First-principles data

formula & space group & system & theory & remark & result \\
\hline
Fe1 La2 Li1 O6 & R-3, No. 148 & (11-20) in-plane biaxial strain of -3% & r2SCAN & not the ground state & volume per atom 10.8 Å^3/atom \\
ordered Bi2S1.5Te1.5 & Cm, No. 8 & - & rev-vdW-DF2 & doubtful: it relaxed to a cell whose proportions differ from the given one's by over 8% & m_h* (harmonic average over directions) 0.719 m_0 \\
Na1 Sb1 Se2 & R-3m, No. 166 & - & PBEsol & - & isotropic shear modulus μ (Hill approximation) 23.07 GPa; VRH-averaged elastic modulus E 57.92 GPa; elastic stiffness constant C11 81.58 GPa; elastic stiffness constant C12 23.47 GPa; elastic stiffness constant C13 24.40 GPa \\
H5 Rh1 Sr2 & I4mm, No. 107 & - & r2SCAN & - & volume per atom 13.8 Å^3/atom \\